{"formula": "4H-SiC", "case": "C-site O, 4H polytype, charge +1, spin 1/2, on the hexagonal site of C, about Cs symmetry, nucleus: C with 4 Si at 1.88 to 1.89 Å, 4.59 Å from the atom with the most spin", "xc": "HSE06", "isotropic HFCC for ¹³C [MHz]": 17.0, "¹³C anisotropic hyperfine parameter b (A∥ = a + 2b) [MHz]": 1.62, "Voronoi spin population of the atom [electrons]": 0.017, "site-projected net spin of s character (PAW sphere) [electrons]": 0.003, "p-projected spin magnetization within the atom's PAW sphere [electrons]": 0.008}
{"formula": "diffusion of the Si vacancy along the coincidence interface of Pnma NiSi(010) with Ta-terminated WC-type TaN(0001)", "case": "matched at 5:19 surface cells, rotated by 7.4°, TaN strained by 3.5% and -3%", "xc": "PBEsol", "remark": "the same calculation in r2SCAN missed its lab check; an idealized interface", "defect formation energy at the boundary minus that of the same defect in bulk NiSi [eV]": -0.97}
{"formula": "reaction Zn(C2H5)(dmap)* → Zn(dmap)* + C2H5* on Cu(111)", "case": "dmap: 1-dimethylamino-2-propoxide", "xc": "harmonic transition-state theory on r2SCAN+rVV10//rev-vdW-DF2", "remark": "the same calculation in rev-vdW-DF2 missed its lab check on barriers", "log10 of the forward rate constant in s⁻¹ at 200 °C": 9.5, "log10 of the forward rate constant in s⁻¹ at 300 °C": 9.9, "log10 of the forward rate constant in s⁻¹ at 400 °C": 10.2, "lg(k_rev/s⁻¹) at 300 °C, site-normalised, unit coverages": 9.3, "common logarithm of the reaction probability per molecule striking the surface from the gas at 300 °C": 0.0}
{"formula": "a-SiO2 with an OH site density of 4.1 sites/nm²", "case": "reaction [C2H3O2]* + Zr(NMe2)4 → NMe2* + [C2H3O2]Zr(NMe2)3 (Zr(NMe2)4 = tetrakis(dimethylamido)zirconium) at a full inhibitor layer of acetic acid (bound by AcOH + OH* → C2H3O2* + H2O; 3.4 per nm²), 1.45 nm² cell, gas at 10 Pa", "xc": "transition-state theory on rev-vdW-DF2//r2SCAN+rVV10", "remark": "not checked against measurements; from a constrained structure, not a true saddle; one patch of a glass that a learned potential made; the slab has a lower form; with estimated vibrations", "log10 of the net rate per site in s⁻¹ at 150 °C, ignoring competing reactions": -0.3, "log10 of the net rate per site in s⁻¹ at 250 °C, ignoring competing reactions": -1.3, "log10 of the net rate per site in s⁻¹ at 350 °C, ignoring competing reactions": -1.9}
{"formula": "a parallel bilayer of WS2 in AbA BcB stacking", "case": "sites lettered from the bottom, anions in capitals, in an applied vertical field D/ε0, positive upward, atoms held fixed", "xc": "LDA", "remark": "not checked against measurements", "electronic polarizability per area α_⊥/ε_0 (from the slope of the potential step versus applied field) [angstrom]": 10.33}
{"formula": "adlayer of cymene on Ru(10-11)", "case": "1.59 nm² cell, cymene: p-cymene", "xc": "RPBE//rev-vdW-DF2", "remark": "not checked against measurements", "ΔE_ads per adsorbate (mean, 0.6 nm^-2, negative = exothermic) [eV]": -0.57, "ΔE_ads per adsorbate (mean, 1.3 nm^-2, negative = exothermic) [eV]": -0.28, "ΔE_ads per adsorbate (mean, 1.9 nm^-2, negative = exothermic) [eV]": 0.02}
{"formula": "Ge", "case": "N substitutional, charge -1, no free-carrier scattering, 1e20 defects/cm³", "xc": "HSE06 (partly with r2SCAN force constants) + T-matrix and Boltzmann transport", "remark": "the same calculation in r2SCAN missed its lab check on dopants that give free carriers; from a small supercell, whose images affect the defect strongly; the force constants are rough", "phonon thermal conductivity at 200 K [W m⁻¹ K⁻¹]": 63.6, "phonon thermal conductivity at 400 K [W m⁻¹ K⁻¹]": 35.5, "phonon thermal conductivity at 600 K [W m⁻¹ K⁻¹]": 24.7}
{"formula": "hydrogenation of hfac* by H2O* to hfacH* and OH* on Ir(111)", "case": "Hhfac: hexafluoroacetylacetone (enol), hfac: hexafluoroacetylacetonate", "xc": "r2SCAN+rVV10//rev-vdW-DF2", "remark": "not checked against measurements", "reaction energy with each species adsorbed separately [eV]": 0.21}